DFT results

intermetallic SmMg₂Ga₄ (Immm), (112) facet by DFT (r2SCAN) → surface energy γ 0.9 J m⁻²